Computed values

When the (O_C + Be_C) complex in diamond (C) (charge +1, spin 1/2, about Cs symmetry, nucleus: C with 4 C at 1.53 to 1.56 Å, 2.42 Å from the atom with the most spin, mean of 2 alike) is calculated with r2SCAN on HSE06 geometries (remark: in a test radical the isotropic part was over 25% off the all-electron value), the isotropic HFCC for ¹³C is 15.9 MHz and the ¹³C anisotropic hyperfine parameter b (A∥ = a + 2b) is 4.92 MHz. When a ferroelectric Pca2_1 Hf₀.₅Zr₀.₅O₂(001) film sandwiched between Ta-terminated TaN(111) electrodes under short-circuit conditions (8 cation planes thick, ordered alloy, rock-salt TaN strained to fit the film, abrupt single-domain model, polarization counted from cubic fluorite, with 1 O added for each outermost cation at its top interface, polarized away from the top interface, at the interface that the polarization points toward) is calculated with r2SCAN+rVV10 (remark: not checked against measurements), the 2D density of O(film)···Ta(electrode) close contacts is 11.4 per nm², the shortest distance from a film oxygen atom to an electrode tantalum atom is 2.03 angstrom, the average contact length d_avg from oxygen in the film to tantalum in the electrode is 2.14 angstrom, the 2D density of Zr(film)···Ta(electrode) close contacts is 16.4 per nm², the shortest distance from a film zirconium atom to an electrode tantalum atom is 2.87 angstrom and the average contact length d_avg from zirconium in the film to tantalum in the electrode is 3.36 angstrom. We ran r2SCAN-D4/SMD//B3LYP-D4 on the solution-phase oxidation by HO₂⁻ of the Ge–Si linkage in GeH₂F–SiH₃ (a cluster mimicking SiGe, with water as solvent) (3 further explicit waters, etchant at 1 mol/L, an alternative to the lowest path found, multistep oxidation) (remark: this method missed its lab check; rough, as a constrained structure stands in for a saddle; the vibrations don't confirm a saddle; ωB97M-V's barriers for Ge and SiGe are far above those from measured etch rates) and found that its Gibbs free energy barrier at 25 °C (largest rise from the reactants or any preceding minimum) is 36.4 kJ mol⁻¹. We ran r2SCAN on HSE06 geometries on Ti on Zr's site next to interstitial F in monoclinic ZrO2 (P21/c) (charge -2, spin 1/2, about C1 symmetry, nucleus: Ti with 7 O at 1.97 to 2.44 Å, part of the defect and with the most spin) (remark: transition-metal guests' couplings missed their lab check; much of the isotropic part may be the PAW potential's error; the orbital term is left out, and may be large; in a test radical the isotropic part was over 25% off the all-electron value) and found that its isotropic HFCC of titanium-47 is 20.7 MHz. We ran r2SCAN+rVV10 + SOC on Cl on N's site beside Cl on N's site in free-standing monolayer h-BN (remark: the same atoms are lower as another defect; an unsure charge correction; such values missed their lab check) and found that its double donor level (+/2+) above E_v is -0.92 eV, its vacuum-aligned ε(+2/+1) is -6.96 eV, its double acceptor level (2-/-) above E_v is 5.84 eV and its vacuum-aligned ε(-1/-2) is -0.20 eV. When a SnS-type PbSnSSe monolayer with Sn and S on top and Pb and Se on the bottom (uniform polarization reversal at fixed lattice, at the transition state) is calculated with r2SCAN+rVV10 (remark: not checked against measurements), the r(Pb–S) at the 5-coordinate Pb site is 2.65 angstrom, the shortest Pb–Se bond length for 5-coordinate Pb is 2.99 angstrom, the largest Pb-Se separation within the 5-atom coordination shell of Pb is 3.09 angstrom, the r(Sn–Se) at the 5-coordinate Sn site is 2.69 angstrom, the shortest Sn–S bond length for 5-coordinate Sn is 2.78 angstrom and the largest Sn-S separation within the 5-atom coordination shell of Sn is 3.34 angstrom. When an O vacancy with added H near the interface of SiO2 on the polar faces of GaN (5.8 Å into the amorphous SiO2 from interface 1, the Ga face, (0001), of GaN against SiO2) is calculated with HISS (remark: one site in one model; a metastable level in HSE06; the same calculation in HSE06 missed its lab check), the Fermi level position above the GaN VBM where the stable charge state changes between +1 and 0 is 3.76 eV and the Fermi level position above the GaN VBM where the stable charge state changes between 0 and -1 is 3.02 eV. When a Zn atom (bonded to 5 O; 3.91 Å from the defect) at an O vacancy (charge 0; the missing O was bonded to 2 Ga and 1 Zn; nearest metals Zn at 1.5 Å, Ga at 1.8 Å, Ga at 2.1 Å, Zn at 3.1 Å and Zn at 3.3 Å) in amorphous In-Ga-Zn-O (In:Ga:Zn = 1:1:2) is calculated with LAK on r2SCAN geometries (remark: such values missed their lab check; a learned potential made the glass; includes a lasting rearrangement of the glass; the sign means little, as η is near 1), the ⁶⁷Zn quadrupole coupling C_Q (eQV_zz/h) is 28.9 MHz. When a top Hf atom (originally bonded to 4 O and 3 Cl) carrying 4 NH2 (the surface has 4 Cl fewer) on HfO₂(-111) (monoclinic, chlorinated surface, 9.2 Cl/nm²) (1.31 nm² cell) is calculated with r2SCAN+rVV10 (remark: includes the strain of a crowded layer), the Bader charge on Hf is 2.57 e, the sum of the Bader charges of the ligands is -2.39 e, the Hf atom outward displacement is 2.26 angstrom, the bond length from the Hf atom to its nearest bonded surface atom is 2.27 angstrom and the remaining surface coordination of the Hf atom, ligands excluded is 1. We ran PBEsol on rescaled r2SCAN geometries on mode I cleavage on (11-20) in hexagonal Zn (P6₃/mmc) (with a stepped cut in a cell of 4.52 × 9.84 Å) (remark: not checked against measurements; may depend on the slab's thickness) and found that its ideal work of separation to form two relaxed surfaces in the most favorable configuration found with r2SCAN is 1.787 J/m². When a substrate-free Hf₀.₅Zr₀.₅O₂ film with a thickness of 6 cation layers, cut parallel to the (010) plane of the polar Pca21 crystal (polar axis c, Hf and Zr in alternate planes, with 1 × (O added as a peroxide) on each face per 27 Å² cell) is calculated with one-shot HSE06 on r2SCAN+rVV10 orbitals and geometries (remark: not checked against measurements; the bare film is only metastable), the peroxide formation energy per added O, referenced to the clean slab and O₂ (negative = exothermic) is 0.246 eV and the IP − IP_bare (each from the bulk valence band edge and averaged over both faces) is -0.01 eV. We ran ωB97X-D3(BJ) on gaseous Sc(NEtMe)2(OH)⁺ (doublet, rearranged, cation of: bis(ethylmethylamido)(hydroxo)scandium) and found that its Hirshfeld partial charge on scandium is 0.66 e and its unpaired spin population on scandium from Hirshfeld analysis is 0.02. We ran r2SCAN+rVV10 on Ca/Ti co-substituted wurtzite AlN with cation-site fractions of 16.7% Ca and 16.7% Ti ((0001) film at +3% biaxial strain, one quasi-random Al32Ca8Ti8N48 cell, uniform polarization reversal through the layered hexagonal structure) and found that its volume per cation at the transition state is 21.42 Å³, its (c/a)_TS is 1.319 and its calculated VBM–CBM gap (at the transition state) is 0.69 eV. When an O atom (bonded to 4 Zn; 3.41 Å from the defect) at interstitial H (charge -1; as H on metal; nearest metals Zn at 1.6 Å, Zn at 1.9 Å, In at 2.2 Å, Zn at 3.0 Å and In at 3.4 Å) in amorphous In-Zn-O with In:Zn = 1:2 is calculated with r²SCAN (remark: such values missed their lab check; a learned potential made the glass; usually not the lowest form at this charge), the oxygen-17 quadrupolar coupling C_Q is 3.40 MHz and the electric field gradient asymmetry parameter is 0.82. We ran rev-vdW-DF2//r2SCAN+rVV10 on the ligand transfer F* + TiCl4 → Cl* + TiFCl3, which hands Cl to a top Ga atom (originally bonded to 3 F and 2 O; already with 2 Cl in place of as many F) on β-Ga₂O₃(010) slab with a fluorinated surface holding 11.6 F per nm² (1.37 nm² cell) (remark: not checked against measurements; the surface is metastable, as it has a lower form) and found that its adsorption energy of the reactant in the initial state, negative when bound is -1.05 eV. We ran LAK on r2SCAN geometries on an O atom (bonded to 1 In, 1 Ga and 1 Zn; 3.75 Å from the defect) at interstitial H (charge +1; as a hydroxyl; nearest metals Zn at 2.4 Å, In at 2.5 Å, Zn at 2.6 Å, Ga at 2.8 Å and Zn at 3.5 Å) in amorphous In-Ga-Zn-O (In:Ga:Zn = 1:3:2) (remark: such values missed their lab check; a learned potential made the glass) and found that its oxygen-17 quadrupolar coupling C_Q is 5.12 MHz. When the reaction Si(CH3)2(OCH(CH2N(CH3)2)(CH3))* → dmap* + Si(CH3)2* on Ni(111) (dmap: 1-dimethylamino-2-propoxide) is calculated with r2SCAN+rVV10//rev-vdW-DF2 (remark: not checked against measurements), the reaction energy with each species adsorbed separately is 0.01 eV. When a Cl atom (bonded to Si of the surface) of reacted HCl (split into Cl (on Si) and H (on N)) on bare (10-10) β-Si₃N₄ (coverage 0.76 per nm²) is calculated with PBEsol ΔSCF on r2SCAN+rVV10 geometries (remark: not checked against measurements; other products may be lower), the chemical shift ΔE_b of the chlorine 2p3/2 binding energy relative to chlorine bonded to hydrogen in HCl vapour is -1.96 eV. When an As vacancy near the heterointerface of In₀.₅Ga₀.₅As grown pseudomorphically on InP(001) (0.8 Å into the In0.5Ga0.5As from interface 1, at a site bonded to 1 Ga + 3 In) is calculated with HSE06 (remark: one site in one model; one charge is only metastable; not converged with the cell's size; this method missed its lab check), the Fermi level position above the In₀.₅Ga₀.₅As VBM where the stable charge state changes between -1 and -2 is 1.10 eV, the distance below the In₀.₅Ga₀.₅As CBM of the Fermi level at which charge states -1 and -2 have equal formation energy is -0.58 eV, the Fermi level position above the InP VBM where the stable charge state changes between -1 and -2 is 1.56 eV, the distance below the InP CBM of the Fermi level at which charge states -1 and -2 have equal formation energy is -0.24 eV, the Fermi level position above the In₀.₅Ga₀.₅As VBM where the stable charge state changes between -2 and -3 is 1.24 eV and the distance below the In₀.₅Ga₀.₅As CBM of the Fermi level at which charge states -2 and -3 have equal formation energy is -0.72 eV. We ran r2SCAN+rVV10 on polar orthorhombic (Pca21) ZrO₂ with Mg on 6.25% of the cation sites and Ta on 12.5% of the cation sites (stress-free, one quasi-random Zr26Ta4Mg2O64 cell) (remark: not checked against measurements) and found that its a-axis length is 5.252 angstrom, its b-axis lattice constant is 5.027 angstrom and its c-axis length is 5.059 angstrom. We ran r²SCAN on Ge_La in hexagonal La₂O₃ (P-3m1) (net spin 0 μB at charge +1 and 1 μB at charge 0) (remark: one charge is never the lowest (negative U); the host also self-traps holes; such energies were too low in their lab check) and found that its vertical emission energy for radiative hole capture at charge state 0 is 1.33 eV. When the (S_O + Ag_Zn) complex in wurtzite ZnO (P6₃mc) (in its lowest form at each charge) is calculated with DD-r2SCAN (remark: its two charges lie on unlike sites or axes; not checked against measurements), the acceptor level (-/0) above E_v is 1.96 eV, the pressure derivative of the (0/-1) level position above the valence-band maximum is -3 meV/GPa and the pressure dependence of the (0/-1) level depth below E_C, d(E_C − E_T)/dP is 18 meV/GPa. We ran HSE06 ΔSCF on an O atom (bonded to 3 Al at 1.79 to 1.94 Å; 6.4 Å from the defect's centre; 2.8 Å into the amorphous Al2O3 from the interface) at an O vacancy with added 2 H (charge 0; 0.2 Å into the Si from the interface) in a stack of Al₂O₃/Si(001) stack (remark: atoms' shifts narrowly missed their lab check; one small model of the interface; includes a wider rearrangement of the stack) and found that its ΔE_B(O 1s) referenced to the average line position inside the a-Al₂O₃ layer without the defect is -0.42 eV. We ran LAK on r2SCAN geometries on an O atom (neighbours Zn at 1.88 Å (which has 4 O), Zn at 1.92 Å (4 O), In at 2.27 Å (6 O), Zn at 2.47 Å (4 O); 2.57 Å from the defect) at an O vacancy with one H 2.9 Å away (charge -1; as H on metal; the missing O was bonded to 4 Zn; the metals nearest to the vacant site are Zn at 1.1 Å, Zn at 1.6 Å, Zn at 2.2 Å, Zn at 3.2 Å and Zn at 3.3 Å) in amorphous In-Ga-Zn-O (In:Ga:Zn = 1:1:4) (remark: such values missed their lab check; a learned potential made the glass; metals trap two of the electrons, and in HSE06 such forms are almost never as stable as charge +1; includes a lasting rearrangement of the glass) and found that its oxygen-17 quadrupolar coupling C_Q is -1.06 MHz and its electric field gradient asymmetry parameter is 0.41.